Calculated properties

Sn2GeSiC2N8 (Pm)
functional: PBE+D3
remark: doubtful: it includes the strain energy of another functional's geometry
ΔH_mix relative to Sn2GeSi3N8 (Pm) and Sn2GeC3N8 (Pm): 18.61 meV/atom

Sn2GeSi2CN8 (Pm, monoclinic)
functional: PBE+D3
remark: doubtful: it includes the strain energy of another functional's geometry
ΔH_mix relative to Sn2GeSi3N8 (Pm) and Sn2GeC3N8 (Pm): -0.280 meV/atom